Task: estimate the r²SCAN+U result for CaNi<sub>2</sub>O<sub>18</sub>P<sub>4</sub>V<sub>2</sub> in Pmc2<sub>1</sub>, orthorhombic.
Answer: formation energy -2.37 eV per atom

Task: estimate the Meep, on r²SCAN+rVV10 with the gap of HSE06 result for Cl<sub>10</sub>Sn<sub>7</sub>Te<sub>2</sub> in P1, triclinic.
Answer: wire-grid extinction ratio at 193 nm 20.1 dB and wire-grid transmittance at 193 nm 27 %

Q: What does r2SCAN give for Ba<sub>7</sub>Bi<sub>8</sub>O<sub>24</sub> in R32, rhombohedral?
A: The contrast of the reflectance between polarisations at 633 nm is 0 points, the mean ε2 of the transitions between bands from 800 to 2500 nm is 10.7, the mean absorption of a small sphere in water from 700 to 1350 nm is 28.4 μm² per μm³ and the mean absorption of a small sphere in water from 400 to 700 nm is 10.3 μm² per μm³.

Q: What does r²SCAN, Reuss's bound at 300 K give for AuGaO<sub>2</sub> in R-3m, rhombohedral?
A: The Reuss bulk modulus at 300 K by r2SCAN is 165.7 GPa.

Task: estimate the r2SCAN result for Ba<sub>3</sub>Ga<sub>8</sub>Li<sub>2</sub>Mg<sub>2</sub>N<sub>12</sub> in Cm, monoclinic.
Answer: formation energy -0.68 eV per atom

Task: estimate the Boltzmann equation in r²SCAN, with Ca's mass set to 173.1 result for As<sub>2</sub>CaGaSi<sub>5</sub>Zn in P-3m1, trigonal (temperature: 300, mass of: Ca, mass: 173.1).
Answer: share of the lattice thermal conductivity that is tunnelling between modes at 300 K by the Boltzmann equation in r2SCAN, with one element's mass changed 2.15 %, share of the heat-carrying phonons' scattering that is by four-phonon collisions at 300 K by the Boltzmann equation in r2SCAN, with one element's mass changed 11.5 %, free path beyond which half of the heat is carried at 300 K by the Boltzmann equation in r2SCAN, with one element's mass changed 29.3 nm, lattice thermal conductivity along a at 300 K by the Boltzmann equation in r2SCAN, with one element's mass changed 15.13 W/(m K), lattice thermal conductivity along b at 300 K by the Boltzmann equation in r2SCAN, with one element's mass changed 15.13 W/(m K) and lattice thermal conductivity along c at 300 K by the Boltzmann equation in r2SCAN, with one element's mass changed 2.16 W/(m K)

Task: estimate the r2SCAN result for MoSi<sub>4</sub>Ti in Cccm, orthorhombic.
Answer: volume 13.6 Å³ per atom

Q: What does r²SCAN+rVV10 give for YTc3Si2 in Amm2 (no spin)?
A: The formation energy is -0.49 eV per atom.

Task: estimate the HSE06 result for MoTe<sub>4</sub>W in Cm, monoclinic.
Answer: computed least direct gap 1.42 eV

Task: estimate the r²SCAN+rVV10 result for O<sub>5</sub>SbSiTl (0001) in R-3, rhombohedral.
Answer: surface energy 0.10 J/m²

Q: What does a learned potential, harmonic, on a structure that the potential relaxed and DFT didn't give for La3YGa4O12 in R3c?
A: The lowest optical phonon at Γ (negative if imaginary) by a learned potential is 51 cm⁻¹, the highest phonon at Γ without the LO shift by a learned potential is 745 cm⁻¹, the lowest phonon among the waves that double the cell (negative if imaginary) by a learned potential is 65 cm⁻¹, the most imaginary phonon (negative, or 0 if there is none) by a learned potential is 0 cm⁻¹, the top of the phonon spectrum by a learned potential is 745 cm⁻¹ and the mean phonon frequency by a learned potential is 331 cm⁻¹.

Q: What does r²SCAN+U give for columbite-type nickel metavanadate?
A: The lowest optical vibration at Γ is 70 cm⁻¹.